We ran TASK on O-vacancy defect near the interface between SiO₂ and GaN(1-100) (4.3 Å into the amorphous SiO2 from interface 2, at a site bonded to 2 Si) (remark: one site in one model; a metastable level in HSE06; the same calculation in HSE06 missed its lab check) and found that its Fermi level position above the GaN VBM where the stable charge state changes between +1 and 0 is 1.78 eV.
When a Ga vacancy near the interface of Al2O3 on GaN(0001) (6.1 Å into the GaN from interface 1, the Ga face, (0001), of GaN against Al2O3, at a site bonded to 4 N) is calculated with HISS (remark: one site in one model; a metastable level in HSE06; the defect moves or rebonds away from this site; a broken-symmetry spin state; the same calculation in HSE06 missed its lab check), the Fermi level position above the GaN VBM where the stable charge state changes between +2 and +1 is 0.41 eV.